DFT results

decomposition of O₃* to O₂* + O* on the (0001) surface of ruthenium precovered with ethylbenzene at 1.3 molecules per square nanometer, 1.59 nm² cell, PhEt: ethylbenzene
functional: RPBE//rev-vdW-DF2
remark: no saddle, as the path falls straight to the products; a reactant or product has no intact minimum
apparent barrier along the proposed path, referenced to the gas-phase reactant: -2.09 eV

surface reaction MoOBr₄_ads → MoOBr₃_ads + Br_ads on single-crystal Mo(111)
functional: r²SCAN+rVV10//rev-vdW-DF2
remark: the same calculation in rev-vdW-DF2 missed its lab check; no saddle, as the path falls straight to the products; a reactant or product has no intact minimum; further bonds break past the saddle
apparent barrier along the proposed path, referenced to the gas-phase reactant: -8.27 eV

reaction Al(acac)(CH3)2* → Al(acac)(CH3)* + CH3* on Co(0001), acac: acetylacetonate
functional: RPBE//rev-vdW-DF2
remark: no saddle, as the path falls straight to the products
apparent barrier along the proposed path, referenced to the gas-phase reactant: 1.44 eV

reaction Cu(dmap)2* → Cu(dmap)* + dmap* on Al-terminated θ-CuAl2(001) precovered with 1.6 dmap per nm², 1.83 nm² cell, dmap: 1-dimethylamino-2-propoxide
functional: RPBE//rev-vdW-DF2
remark: the surface itself rearranges; the layer rearranges into a higher form than its reference, and a lower one may exist; the barrier may be far too high, as the top wasn't joined to the reactant; no saddle, as the path falls straight to the products
apparent barrier along the proposed path, referenced to the gas-phase reactant: 0.72 eV

SiH₂I₂(ads) → SiH₂I(ads) + I(ads) on TiSi₂(111) (C54 phase, Si termination, Ti precoverage 17.6 nm⁻²), slab area 1.36 × 10⁻¹⁴ cm² per cell
functional: rev-vdW-DF2
remark: this method missed its lab check on clean surfaces' barriers; no saddle, as the path falls straight to the products; a reactant or product has no intact minimum; further bonds break past the saddle
apparent barrier along the proposed path, referenced to the gas-phase reactant: -5.40 eV

surface reaction SiBr₄_ads → SiBr₃_ads + Br_ads on single-crystal W(110)
functional: RPBE//rev-vdW-DF2
remark: it probably has a faster way to split; no saddle, as the path falls straight to the products; a reactant or product has no intact minimum; further bonds break past the saddle
apparent barrier along the proposed path, referenced to the gas-phase reactant: -1.72 eV